Q: What does TASK give for a single Si vacancy in the near-interface region of SiO2 on (111)-oriented Si (3.8 Å into the Si from interface 2, at a site bonded to 4 Si) (remark: one site in one model; shallow levels aren't counted; the defect moves or rebonds away from this site; a nearby site is lower; a lower state of another sort isn't counted; includes a wider rearrangement of the stack)?
A: The stable charge state at the Si VBM is 2 e and the equilibrium defect charge for the Fermi level at EC of Si is -2 e.